First-principles data

Calculations on the gas-phase ligand exchange Ni(CH2CHCH2)2 + GeH4 → NiH(CH2CHCH2) + GeH3CH2CHCH2 with ωB97X-D3(BJ) yield a r_Ni–H (new bond in product 1) of 1.49 Å, a Ni-H Mayer BO (bond formed, product 1) of 0.83, a Hirshfeld charge of Ni in the first product of 0.13 e, a length of the newly formed Ge–C bond in the second product of 1.96 Å, a Mayer bond order of the new Ge-C bond in the second product of 0.98 and a Hirshfeld partial charge q(Ge) in the second product of 0.28 e.